Calculated properties

PBEsol gives Ti$_4$BiN$_2$S (11$\bar{2}$0) (P$\bar{6}$m2) (4.8-Å-thick slab) a density of states N(E) averaged over approximately E$_F$ ± 0.2 eV of 0.796 states/eV per atom. r²SCAN gives La$_5$SiTe$_4$ (I4/m) a density of states N(E) averaged over approximately E$_F$ ± 0.2 eV of 0.556 states/eV per atom. r²SCAN gives a (100)-oriented film of MgMnGe (approximately 8 Å thick, with Ga on the outermost Mg sites) a density of states N(E) averaged over approximately E$_F$ ± 0.2 eV of 0.555 states/eV per atom, a spin polarization ratio near the Fermi energy of -9.76 % and a largest local magnetic moment (spin contribution) of 3.557 μ_B. r²SCAN+rVV10 gives NaCl-type tin monoarsenide (110) (4.0-Å-thick slab) a density of states N(E) averaged over approximately E$_F$ ± 0.2 eV of 0.738 states/eV per atom. HSE12 predicts that SrMgAu$_5$ (100) (I$\bar{4}$m2) (7.1-Å-thick slab) has a density of states N(E) averaged over approximately E$_F$ ± 0.2 eV of 0.252 states/eV per atom. r²SCAN+rVV10 predicts that the (100) surface of LaCoNiP2 (I-4m2) (5.7 Å film) has a density of states N(E) averaged over approximately E$_F$ ± 0.2 eV of 0.425 states/eV per atom and a spin polarization ratio near the Fermi energy of -8.84 %. r²SCAN+rVV10 gives V$_3$Ir (110) (Fm$\bar{3}$m) (10.5-Å-thick slab) a density of states N(E) averaged over approximately E$_F$ ± 0.2 eV of 0.878 states/eV per atom. HSE06 gives RuIrCuAl (110) (P4mm) (6.1-Å-thick slab) a density of states N(E) averaged over approximately E$_F$ ± 0.2 eV of 0.588 states/eV per atom. PBEsol predicts that MoPd$_5$ (10$\bar{1}$0) (P$\bar{6}$2m) (4.1-Å-thick slab) has a density of states N(E) averaged over approximately E$_F$ ± 0.2 eV of 1.663 states/eV per atom. r²SCAN gives a (100)-oriented film of MnCo$_4$Ni$_4$ (slab thickness of about 11 Å, surface indexed in the ordered cell) a density of states N(E) averaged over approximately E$_F$ ± 0.2 eV of 0.898 states/eV per atom, a spin polarization ratio near the Fermi energy of -74.24 % and a largest local magnetic moment (spin contribution) of 3.567 μ_B. PBEsol+SOC gives RuIr$_2$Co$_2$ (P$\bar{3}$m1) a density of states N(E) averaged over approximately E$_F$ ± 0.2 eV of 0.933 states/eV per atom, a largest local magnetic moment (spin contribution) of 1.615 μ_B and a largest magnitude of the atomic orbital moment μ$_L$ of 0.072 μ_B. r²SCAN+D3(BJ) predicts that MoReSe$_4$ (Cm) has a density of states N(E) averaged over approximately E$_F$ ± 0.2 eV of 0.448 states/eV per atom.